Computed values

SnGaFe6 (#187) was studied in PBEsol, where its net magnetic moment μ equals 1.6 μB per atom.
Within PBEsol, Al2Ga2PSb3 (#115) is found to have a B_0 of 58 GPa.